Relaxed structures from a DFT study of O on As's site at the As core of the 90° Shockley partial in AlAs (F-43m)

They can include metastable forms and reference structures, such as a clean host or a free molecule. Learned potentials proposed many of the starting structures, and made any amorphous part.

The defect in the dipole's cell (Al288As287O, charge -1), relaxed in r2SCAN:
576
Lattice="19.6482 -19.728 0.0167 22.0094 19.728 -0.0284 0 0 16.0645" pbc="T T T"
Al 22.729 -16.022 0.012
As 22.631 -13.559 0.01
Al 18.005 -12.732 0.008
Al 24.92 -12.696 0.007
As 10.985 -10.285 0.015
As 17.982 -10.268 0.008
As 24.898 -10.248 0.011
Al 20.306 -9.447 0.009
Al 27.206 -9.448 0.012
As 20.35 -6.985 0.011
As 27.234 -7.001 0.018
Al 22.67 -6.155 0.01
Al 8.61 -6.127 0.015
Al 15.717 -6.149 0.003
As 29.604 -3.793 0.015
As 8.515 -3.669 0.018
As 15.854 -3.691 0.001
Al 3.806 -2.864 0.005
Al 18.217 -2.871 0.005
As 18.575 -0.428 0.001
Al 1.1 0.416 0.007
Al 7.927 0.406 0.04
As 35.471 2.835 -0.002
As 21.191 2.875 0.004
As 14.398 3.022 -0.008
Al 30.6 3.551 0.036
Al 23.525 3.707 0
Al 16.685 3.756 0.007
As 30.645 6.06 0.013
As 16.752 6.197 0.014
As 23.635 6.168 0.004
Al 32.975 6.943 -0.013
Al 19.049 7.003 0.007
Al 25.969 6.979 0.003
As 12.146 9.447 -0.007
As 26 9.447 -0.001
As 19.065 9.455 0.01
Al 14.46 10.211 0.037
Al 21.365 10.284 -0.002
Al 28.329 10.271 0.003
As 21.318 12.743 -0.012
As 28.299 12.74 -0.01
Al 16.72 13.498 -0.001
Al 23.626 13.567 -0.015
Al 29.551 -6.231 0.08
As 3.438 -0.415 0.068
As 14.444 12.649 0.088
Al 31.907 -3.068 0.217
Al 13.971 0.621 0.258
As 32.398 -0.649 0.631
Al 11.646 0.611 1.367
As 34.713 -0.614 1.716
As 12.26 -3.575 1.862
As 28.774 -0.472 1.933
As 10.963 2.94 1.927
As 16.977 -16.844 2.002
Al 19.287 -16.015 2.014
As 19.172 -13.557 2.014
As 26.062 -13.524 1.998
Al 14.472 -12.767 2.013
Al 21.483 -12.737 2.017
As 14.475 -10.281 2.011
As 21.451 -10.277 2.017
As 28.336 -10.277 2.012
Al 30.654 -9.534 2.034
Al 9.828 -9.409 2.026
Al 16.812 -9.449 2.017
Al 23.757 -9.447 2.02
As 16.859 -6.978 2.024
As 23.791 -6.991 2.02
As 9.842 -6.912 2.02
Al 19.198 -6.16 2.018
Al 26.101 -6.184 2.016
Al 12.193 -6.062 1.954
As 5.024 -3.671 2.024
As 19.35 -3.699 2.018
As 26.197 -3.728 1.998
Al 35.143 -3.031 1.997
Al 21.697 -2.864 1.991
Al 28.497 -2.922 1.986
Al 14.705 -2.813 1.992
As 21.976 -0.412 2.016
Al 17.542 0.407 2.042
Al 24.31 0.426 1.977
Al 39.34 0.431 1.963
As 4.223 2.87 2
As 17.764 2.867 2.017
As 24.681 2.872 2.004
Al 27.06 3.649 1.979
Al 34.184 3.575 1.996
Al 20.067 3.704 2.018
Al 6.485 3.755 1.967
Al 13.228 3.805 1.979
As 27.14 6.128 2.002
As 34.142 6.077 1.992
As 13.287 6.243 2.014
As 20.175 6.164 2.018
Al 29.488 6.936 2.022
Al 8.71 7.012 1.968
Al 15.602 6.982 2.024
Al 22.486 6.998 2.012
As 15.613 9.422 2.04
As 29.516 9.431 2.009
As 22.519 9.461 2.01
Al 17.906 10.255 2.019
Al 24.839 10.287 2.006
As 17.867 12.708 2.015
As 24.807 12.753 1.998
Al 20.156 13.548 2.001
Al 27.129 13.591 2
As 20.026 16.004 1.974
Al 22.315 16.846 1.977
As 22.004 19.302 1.983
As 30.653 -7.109 2.063
Al 32.943 -6.32 2.131
Al 7.352 -2.791 2.06
As 15.264 -0.415 2.073
Al 4.641 0.422 2.055
As 31.751 2.753 2.105
As 7.022 -0.341 2.181
As 32.903 -3.892 2.251
Al 31.033 0.377 2.376
As 11.791 -0.383 3.683
Al 35.741 0.407 3.821
Al 11.201 -2.758 3.932
As 38.125 -0.424 3.899
Al 27.694 0.409 3.909
As 20.44 -16.852 4.021
Al 22.74 -16.025 4.028
As 15.675 -13.568 4.016
As 22.627 -13.568 4.025
Al 18.002 -12.742 4.021
Al 24.925 -12.743 4.022
As 10.992 -10.277 4.029
As 17.979 -10.278 4.022
As 24.883 -10.291 4.025
Al 20.301 -9.456 4.024
Al 27.186 -9.496 4.022
Al 13.317 -9.403 4.013
As 27.183 -7.058 4.027
As 20.345 -6.995 4.024
As 13.341 -6.91 3.995
Al 22.659 -6.162 4.022
Al 15.702 -6.122 4.031
Al 8.684 -6.01 4.031
As 29.494 -3.93 3.97
As 36.279 -3.772 4.031
As 15.812 -3.654 4.041
As 22.787 -3.704 4.014
As 8.712 -3.492 4.039
Al 3.783 -2.876 4.024
Al 18.201 -2.855 4.028
Al 25.099 -2.872 3.995
As 3.445 -0.422 4.02
As 25.387 -0.421 3.999
Al 1.126 0.421 4
Al 14.086 0.401 4.049
As 28.207 2.834 4.026
As 14.314 2.878 3.98
As 21.204 2.874 4.025
As 35.45 2.852 3.981
As 7.559 3.016 4.002
Al 16.619 3.683 4.017
Al 23.535 3.71 4.012
Al 37.79 3.695 3.974
Al 9.86 3.787 3.958
As 16.719 6.14 4.03
As 9.854 6.233 3.972
As 23.647 6.175 4.017
Al 12.152 7.016 4.027
Al 19.021 6.973 4.025
Al 25.982 6.99 4.007
Al 32.989 6.956 4.006
As 19.049 9.431 4.026
As 12.148 9.45 4.046
As 26.024 9.466 4.009
Al 21.352 10.268 4.019
Al 28.357 10.31 4.01
As 21.311 12.729 4.012
As 28.36 12.802 4.002
Al 16.722 13.502 4.031
Al 23.618 13.556 4.006
As 23.484 16.014 3.994
Al 18.875 16.849 3.977
Al 29.498 -6.344 4.054
As 18.561 -0.411 4.099
Al 20.894 0.422 4.053
Al 30.623 3.612 4.104
As 30.647 6.099 4.059
Al 14.466 10.196 4.056
As 14.456 12.626 4.093
Al 31.705 -3.055 4.231
Al 8.042 0.616 4.277
As 31.182 -0.634 4.712
Al 10.363 0.609 5.391
As 28.899 -0.608 5.787
Al 28.458 -3.022 5.937
As 34.842 -0.485 5.86
Al 39.292 0.416 5.928
As 10.973 2.945 5.948
As 16.953 -16.855 6.015
Al 19.273 -16.028 6.027
As 19.163 -13.566 6.032
As 26.06 -13.521 6.046
Al 14.513 -12.725 6.026
Al 21.477 -12.745 6.035
As 14.495 -10.251 6.018
As 21.443 -10.283 6.035
As 28.337 -10.272 6.033
Al 23.749 -9.457 6.03
Al 9.831 -9.405 6.037
Al 16.829 -9.438 6.031
As 16.876 -6.975 6.028
As 23.775 -7.002 6.034
As 9.842 -6.91 6.037
Al 19.213 -6.16 6.035
Al 26.082 -6.21 6.028
Al 12.192 -6.06 6.024
As 26.156 -3.758 6.016
As 5.003 -3.703 6.023
As 19.352 -3.702 6.032
As 12.253 -3.571 6.026
Al 21.689 -2.861 6.03
Al 35.121 -2.948 6.022
Al 7.317 -2.809 6.031
As 22.035 -0.415 6.046
Al 24.352 0.441 6.022
As 4.214 2.876 6.028
As 17.741 2.864 6.032
As 24.679 2.888 6.029
Al 13.257 3.744 6
Al 20.057 3.694 6.028
Al 27.036 3.7 6.013
Al 34.278 3.689 6.027
Al 6.485 3.757 6.036
As 13.276 6.202 6.036
As 20.171 6.157 6.031
As 27.134 6.164 6.026
As 34.198 6.158 6.013
Al 8.712 7.011 5.992
Al 15.591 6.963 6.041
Al 22.485 6.988 6.025
Al 29.48 6.976 6.048
As 22.517 9.45 6.024
As 29.512 9.458 6.027
Al 17.902 10.243 6.037
Al 24.838 10.27 6.019
As 17.868 12.695 6.035
As 24.8 12.734 6.012
Al 20.151 13.555 6.017
Al 27.12 13.567 6.007
As 20.011 16.017 6.006
Al 22.306 16.854 6.002
As 21.999 19.315 5.971
Al 30.646 -9.495 6.072
As 30.636 -7.058 6.093
Al 32.947 -6.313 6.104
Al 14.67 -2.791 6.069
As 6.748 -0.408 6.109
Al 4.474 0.413 6.066
Al 17.372 0.417 6.093
As 31.946 2.829 6.12
As 15.608 9.405 6.06
As 32.907 -3.88 6.157
As 14.986 -0.343 6.198
Al 32.62 0.445 6.35
As 10.22 -0.401 7.689
Al 10.837 -2.783 7.94
Al 27.953 0.435 7.94
Al 35.945 0.376 7.863
As 20.429 -16.853 8.04
Al 22.728 -16.021 8.046
As 15.68 -13.56 8.038
As 22.631 -13.558 8.044
Al 18.006 -12.734 8.044
Al 24.92 -12.694 8.039
As 10.992 -10.267 8.049
As 17.985 -10.267 8.044
As 24.896 -10.244 8.042
Al 13.327 -9.427 8.032
Al 20.309 -9.446 8.047
Al 27.205 -9.45 8.037
As 13.372 -6.952 8.011
As 27.224 -6.995 8.041
Al 8.611 -6.126 8.049
Al 15.723 -6.144 8.038
As 29.623 -3.756 7.979
As 15.861 -3.687 8.036
As 22.81 -3.691 8.05
Al 3.806 -2.863 8.042
Al 18.225 -2.867 8.047
Al 25.127 -2.849 8.019
As 18.591 -0.425 8.043
As 25.571 -0.409 7.973
As 38.256 -0.436 7.966
Al 1.092 0.416 8.045
Al 20.914 0.423 8.042
As 35.469 2.821 8.02
As 7.626 2.888 8.018
As 21.197 2.876 8.04
As 28.25 2.869 8.005
As 14.399 3.022 8.028
Al 23.529 3.71 8.039
Al 37.79 3.7 8.009
Al 9.879 3.781 7.963
Al 16.685 3.758 8.043
As 9.848 6.23 8.001
As 23.638 6.169 8.038
Al 12.143 7.03 8.046
Al 19.049 7.005 8.041
Al 25.973 6.977 8.043
Al 32.993 6.968 8.027
As 26.003 9.444 8.034
As 19.065 9.457 8.045
Al 21.366 10.285 8.033
Al 28.33 10.273 8.039
As 21.319 12.744 8.027
As 28.3 12.741 8.024
Al 16.708 13.498 8.036
Al 23.627 13.567 8.02
As 23.502 16.027 8.008
Al 18.834 16.826 8.019
As 20.357 -6.982 8.051
Al 22.679 -6.156 8.051
Al 29.53 -6.224 8.103
As 36.209 -3.785 8.059
As 8.517 -3.668 8.051
As 3.432 -0.414 8.106
Al 7.928 0.409 8.076
Al 30.656 3.622 8.099
As 30.656 6.109 8.051
As 16.753 6.198 8.051
As 12.123 9.486 8.089
Al 14.454 10.201 8.065
As 14.433 12.633 8.089
Al 31.942 -3.018 8.214
Al 13.969 0.622 8.294
As 32.489 -0.616 8.572
Al 11.645 0.613 9.401
Al 28.339 -2.687 9.657
As 34.747 -0.616 9.752
As 12.26 -3.575 9.895
As 16.972 -16.845 10.039
Al 19.284 -16.014 10.049
As 26.068 -13.504 10.033
Al 14.477 -12.765 10.048
As 14.48 -10.279 10.045
Al 12.194 -6.061 9.987
Al 14.705 -2.814 10.025
As 22.056 -0.403 10.045
As 28.882 -0.386 10.049
Al 24.424 0.424 10.025
Al 39.303 0.426 10.002
As 4.228 2.879 10.033
As 10.964 2.941 9.961
As 17.766 2.87 10.049
As 24.701 2.875 10.037
Al 34.19 3.574 10.034
Al 6.489 3.771 10.002
Al 13.229 3.806 10.013
As 27.148 6.129 10.045
As 34.152 6.078 10.024
As 20.178 6.166 10.049
Al 8.714 7.041 10.007
Al 22.489 6.998 10.047
As 29.517 9.438 10.046
As 22.522 9.461 10.042
Al 24.841 10.286 10.04
As 24.809 12.752 10.032
Al 20.146 13.551 10.035
Al 27.131 13.592 10.034
As 20.016 16.008 10.017
Al 22.306 16.851 10.013
As 21.979 19.307 10.017
As 19.177 -13.553 10.05
Al 21.489 -12.728 10.053
As 21.467 -10.265 10.054
As 28.334 -10.238 10.051
Al 9.831 -9.407 10.064
Al 16.816 -9.445 10.053
Al 23.775 -9.431 10.059
Al 30.614 -9.404 10.117
As 16.866 -6.974 10.059
As 23.821 -6.97 10.062
As 9.843 -6.91 10.054
Al 32.922 -6.346 10.116
Al 19.206 -6.155 10.058
Al 26.141 -6.183 10.064
As 5.027 -3.67 10.057
As 19.355 -3.692 10.065
As 26.216 -3.711 10.071
Al 35.014 -3.045 10.089
Al 7.353 -2.789 10.092
Al 21.699 -2.849 10.063
As 15.266 -0.417 10.103
Al 4.64 0.429 10.089
Al 17.542 0.409 10.075
As 31.771 2.769 10.14
Al 20.069 3.707 10.051
Al 27.075 3.651 10.062
As 13.29 6.245 10.052
Al 29.494 6.947 10.072
Al 15.603 6.989 10.059
As 15.61 9.43 10.074
Al 17.903 10.259 10.052
As 17.857 12.712 10.052
As 30.568 -6.927 10.198
As 7.02 -0.339 10.215
As 32.752 -3.956 10.279
Al 31.226 0.348 10.382
As 11.79 -0.385 11.714
As 38.093 -0.42 11.949
Al 35.679 0.377 11.921
Al 13.315 -9.407 12.046
As 13.34 -6.913 12.027
Al 11.2 -2.759 11.964
As 3.438 -0.417 12.049
Al 1.117 0.428 12.029
As 35.438 2.835 12.022
As 14.319 2.871 12.005
As 7.562 3.023 12.034
Al 16.619 3.687 12.048
Al 23.541 3.706 12.049
Al 37.774 3.685 12.012
Al 9.862 3.796 11.989
As 9.855 6.245 12.003
As 23.651 6.172 12.047
Al 32.988 6.943 12.044
Al 12.149 7.039 12.05
Al 25.985 6.989 12.048
As 26.025 9.466 12.043
Al 21.353 10.27 12.049
Al 28.357 10.311 12.048
As 21.31 12.73 12.04
As 28.361 12.802 12.036
Al 23.616 13.559 12.035
As 23.487 16.017 12.021
Al 18.839 16.858 12.006
As 20.449 -16.839 12.053
Al 22.751 -16.003 12.06
As 15.673 -13.575 12.051
As 22.652 -13.538 12.058
Al 18 -12.742 12.056
Al 24.952 -12.691 12.056
As 10.993 -10.287 12.063
As 17.985 -10.276 12.056
As 24.944 -10.219 12.062
Al 20.309 -9.45 12.059
Al 27.254 -9.374 12.064
As 20.361 -6.987 12.059
As 27.318 -6.886 12.085
Al 15.7 -6.122 12.063
Al 22.68 -6.15 12.067
Al 8.684 -6.011 12.065
As 36.235 -3.765 12.071
As 15.808 -3.654 12.074
As 22.837 -3.691 12.061
As 8.712 -3.492 12.071
Al 3.784 -2.871 12.054
Al 18.194 -2.851 12.064
Al 25.155 -2.836 12.101
As 18.575 -0.409 12.119
As 25.495 -0.404 12.06
Al 14.086 0.397 12.077
Al 20.915 0.424 12.068
As 28.224 2.804 12.085
As 21.208 2.877 12.052
As 16.721 6.145 12.062
As 30.651 6.084 12.094
Al 19.024 6.975 12.055
As 19.051 9.432 12.055
As 12.145 9.48 12.065
Al 14.466 10.22 12.088
As 14.429 12.648 12.118
Al 16.699 13.51 12.063
Al 29.574 -5.866 12.244
As 32.077 -0.913 12.196
Al 27.871 0.336 12.197
Al 30.621 3.588 12.157
Al 31.458 -3.218 12.293
Al 8.043 0.621 12.307
O 29.761 -4.012 12.556
Al 10.364 0.61 13.42
Al 28.763 -3.064 13.892
As 16.952 -16.854 14.05
As 14.486 -10.268 14.049
As 26.366 -3.736 14.013
Al 35.064 -2.895 14.038
As 29.133 -0.621 14.038
As 34.813 -0.443 14.015
Al 39.283 0.414 13.964
As 10.976 2.946 13.975
Al 13.262 3.738 14.021
As 34.178 6.11 14.048
As 13.284 6.193 14.042
Al 8.716 7.029 14.019
Al 24.837 10.272 14.05
As 24.799 12.736 14.041
Al 20.147 13.558 14.043
Al 27.119 13.569 14.038
As 20.014 16.019 14.016
Al 22.307 16.859 14.024
As 21.996 19.319 14.003
Al 19.272 -16.025 14.058
As 19.169 -13.561 14.063
As 26.066 -13.508 14.076
Al 14.492 -12.747 14.058
Al 21.483 -12.736 14.065
As 21.459 -10.274 14.066
As 28.342 -10.249 14.065
Al 30.641 -9.457 14.077
Al 9.829 -9.412 14.069
Al 16.821 -9.446 14.061
Al 23.767 -9.439 14.064
As 16.871 -6.981 14.057
As 23.802 -6.985 14.071
As 30.645 -7.011 14.115
As 9.841 -6.916 14.069
Al 19.208 -6.161 14.064
Al 26.107 -6.167 14.075
Al 12.189 -6.064 14.055
As 5.003 -3.702 14.053
As 19.352 -3.703 14.059
As 12.249 -3.574 14.058
Al 21.694 -2.864 14.061
Al 7.317 -2.808 14.061
Al 14.664 -2.792 14.101
As 6.748 -0.407 14.136
As 22.026 -0.417 14.063
Al 4.475 0.418 14.093
Al 17.372 0.418 14.113
Al 24.347 0.43 14.052
As 31.9 2.715 14.142
As 4.218 2.883 14.057
As 17.741 2.864 14.06
As 24.679 2.881 14.06
Al 34.229 3.622 14.062
Al 20.057 3.693 14.056
Al 27.045 3.682 14.065
Al 6.488 3.767 14.066
As 20.171 6.157 14.061
As 27.134 6.153 14.061
Al 15.592 6.973 14.07
Al 22.486 6.987 14.055
Al 29.48 6.961 14.082
As 15.608 9.417 14.09
As 22.517 9.45 14.054
As 29.512 9.448 14.06
Al 17.905 10.244 14.064
As 17.866 12.694 14.056
Al 32.961 -6.292 14.17
As 32.859 -3.874 14.187
As 14.986 -0.345 14.225
Al 32.381 0.25 14.281
As 10.219 -0.401 15.718
Al 27.812 0.277 15.881
Al 35.971 0.401 15.939
As 13.366 -6.96 16.041
As 36.24 -3.788 16.024
As 22.848 -3.699 16.047
Al 25.191 -2.87 16.012
Al 10.835 -2.783 15.971
As 38.274 -0.435 16.019
As 28.208 2.762 16.032
As 7.625 2.885 16.046
Al 37.788 3.709 16.041
Al 9.879 3.777 15.989
As 9.85 6.223 16.021
Al 12.154 7.003 16.049
As 23.503 16.027 16.032
Al 18.854 16.829 16.031
As 20.43 -16.853 16.069
As 15.679 -13.556 16.069
Al 13.319 -9.438 16.061
As 25.438 -0.426 16.05
Al 20.893 0.424 16.055
